Simulation summary

With OFR2, we obtain for orthorhombic Sc$_4$AsTe$_3$ (#65) a mean density of states in a window of roughly ±0.2 eV centred on E$_F$ of 0.583 states/eV per atom.
Calculations on ScSF (P4/nmm) with PET-OMAD-S+D3(BJ) (machine-learned potential) yield a bulk modulus B$_0$ of 132 GPa.
With GGA-PBEsol, we obtain for tetragonal In$_3$PSb$_2$ (#123) an average volume per atom of 23.8 A^3/atom.
With MACE-MPA-0 (machine-learned potential), we obtain for trigonal SnAl$_2$SrBa$_2$Se$_9$ (#164) an average volume per atom of 27.5 A^3/atom.
With r²SCAN, we obtain for orthorhombic Al$_2$B$_4$N$_3$As$_3$ (#38) a m$_h$* (harmonic average over directions) of 0.417 m_0.
With HLE16, we obtain for rhombohedral GaAl$_3$Ge$_4$Se$_4$ (#166) a calculated band gap of 1.04 eV.
With HSE06, we obtain for trigonal Al$_3$B$_5$Sb$_5$As$_3$ (#156) a mean density of states in a window of roughly ±0.4 eV centred on E$_F$ of 0.096 states/eV per atom.
Calculations on Hf4SnS9Se (P3m1) (at 4 GPa) with rev-vdW-DF2 (remark: doubtful: the gap is so narrow that the bands may be inverted) yield a m$_h$* (harmonic average over directions) of 0.301 m_0.
Calculations on orthorhombic ZnTa$_3$N (#63) (at 2 GPa) with GGA-PBEsol yield an average volume per atom of 13.9 A^3/atom.
Calculations on trigonal VTiZrN$_3$ (#156) (-1.5% biaxial strain in the (11-20) plane) with PET-OMat-S (machine-learned potential) yield an average volume per atom of 10.0 A^3/atom.
Calculations on Sr2OsBiO6 (R-3) (on the lattice of Ba2OsBiO6) with r²SCAN yield a mean distance to the closest neighbouring atom of 2.150 angstrom and a mean bond length between the Sr site and its 9 nearest neighbours of 2.877 angstrom.
Calculations on tetragonal AuCuCs$_2$Cl$_2$Br$_4$ (#139) (-3% uniaxial strain along [100]) with HSE06 yield an average volume per atom of 33.4 A^3/atom.